At the r2SCAN+rVV10 level, a neutral yttrium monovacancy (V_Y) (next to 3 Se and 3 Te) in Y6Te3Se2 (C2/m, monoclinic) (calculated in a cell of 33 atoms) shows an average DOS within approximately ±0.4 eV of the Fermi level of 0.589 states/eV per atom.
At the r2SCAN+rVV10 level, Nb7Ir6 (R-3m, rhombohedral) shows an average DOS within approximately ±0.4 eV of the Fermi level of 0.803 states/eV per atom.
At the PBEsol level, neutral oxygen in an interstitial position (O_i) in MgIrP (P31m, trigonal) (calculated in a cell of 27 atoms) shows an average DOS within approximately ±0.4 eV of the Fermi level of 0.266 states/eV per atom.
According to r2SCAN, neutral hydrogen in an interstitial position (H_i) in CaMg8Cu4 (C2/m, monoclinic) (calculated in a cell of 26 atoms) has an average DOS within approximately ±0.4 eV of the Fermi level of 0.383 states/eV per atom.
According to r2SCAN, Mg2Y (I41/amd, tetragonal) has an average DOS within approximately ±0.4 eV of the Fermi level of 0.842 states/eV per atom.
According to r2SCAN+SOC, a substitutional zinc impurity at the thallium site (Zn_Tl) in YbPdTl (P31m, trigonal) (1 out of 9) (remark: doubtful) has an average DOS within approximately ±0.4 eV of the Fermi level of 3.312 states/eV per atom.
At the HSEsol level, a substitutional hafnium impurity at the tantalum site (Hf_Ta) (site 1 of 2) in Ta2WMoC4 (P3m1, trigonal) (1 out of 8) shows an average DOS within approximately ±0.4 eV of the Fermi level of 0.364 states/eV per atom.
According to OFR2, a substitutional molybdenum impurity at the magnesium site (Mo_Mg) in hexagonal MgB2 (1 out of 8) has an average DOS within approximately ±0.4 eV of the Fermi level of 0.307 states/eV per atom.